## FePd<sub>6</sub>Pt (P4/mmm)
LAK results
total magnetic moment per atom: 0.71 μ_B/atom

## Ni<sub>5</sub>Pd<sub>3</sub> (Pm)
AM05 results
total magnetic moment per atom: 0.54 μ_B/atom

## Co2Ag (I4/mmm)
GGA-PBEsol results
total magnetic moment per atom: 1.08 μ_B/atom

## AsBFeNi (Pm), at 6 GPa
RPBE results
total magnetic moment per atom: 0.17 μ_B/atom

## infinite-layer FeO<sub>2</sub>Sr (P4/mmm)
GGA-PBEsol results
total magnetic moment per atom: 0.80 μ_B/atom

## Se<sub>2</sub>Te<sub>6</sub>V<sub>3</sub>W (P3m1)
revPBE results
total magnetic moment per atom: 0.24 μ_B/atom

## NiO (Fm-3m), -1.2% biaxial strain in the (001) plane
PBE+U results
remark: not the ground state; doubtful
total magnetic moment per atom: 1.00 μ_B/atom

## CsCl-type HgMn
RPBE results
total magnetic moment per atom: 0.00 μ_B/atom

## TlSnCrF7 (Cmcm)
PBE+U results
total magnetic moment per atom: 0.00 μ_B/atom

## NaV2O5 (Pmmn)
GGA-PBEsol results
total magnetic moment per atom: 0.12 μ_B/atom

## bcc Fe (Im-3m)
GGA-PBE results
total magnetic moment per atom: 2.12 μ_B/atom
lab value: saturation moment per atom 2.2 μB (bcc)

## perovskite CrO<sub>3</sub>Y, spins alternating (010) planes
GGA-PBE results
total magnetic moment per atom: 0.00 μ_B/atom

## CoF<sub>6</sub>K<sub>3</sub> (Fm-3m), +4.5% biaxial strain in the (001) plane
GGA-PBE results
total magnetic moment per atom: 0.40 μ_B/atom

## KO<sub>6</sub>TaTi<sub>2</sub> (P4mm), at 15 GPa
r2SCAN meta-GGA results
remark: not the ground state
total magnetic moment per atom: 0.17 μ_B/atom

## Y2FeGa10 (I4/mmm)
GGA-PBE results
total magnetic moment per atom: 0.00 μ_B/atom

## mu-Fe<sub>7</sub>Nb<sub>6</sub> (R-3m), +2% biaxial strain in the (0001) plane, other dimensions held
GGA-PBE results
total magnetic moment per atom: 0.70 μ_B/atom

## O<sub>8</sub>TiVW<sub>2</sub> (Immm), -2.4% biaxial strain in the (001) plane
r2SCAN meta-GGA results
remark: not the ground state
total magnetic moment per atom: 0.24 μ_B/atom

## FeO<sub>3</sub>P (R3m), -1% biaxial strain in the (0001) plane
GGA-PBEsol results
total magnetic moment per atom: 0.00 μ_B/atom

## Ba2LaRuO6 (P-1)
DFT-LDA results
total magnetic moment per atom: 0.29 μ_B/atom

## Co<sub>2</sub>RhRu (Cm), -1% biaxial strain in the (010) plane
GGA-PBEsol results
total magnetic moment per atom: 0.74 μ_B/atom

## S<sub>2</sub>Se<sub>4</sub>Ti<sub>2</sub>V (P3m1), +0.75% uniaxial strain along [1-100]
DFT-LDA results
total magnetic moment per atom: 0.09 μ_B/atom

## AuGd<sub>2</sub>GeSi<sub>2</sub> (Fmmm)
PBE+U results
total magnetic moment per atom: 0.00 μ_B/atom

## Mn2FeNi3 (Pmmm)
GGA-PBEsol results
total magnetic moment per atom: 1.07 μ_B/atom

## Gd<sub>3</sub>Ge<sub>5</sub>Hg<sub>6</sub> (Pmmn)
PBE+U results
total magnetic moment per atom: 0.52 μ_B/atom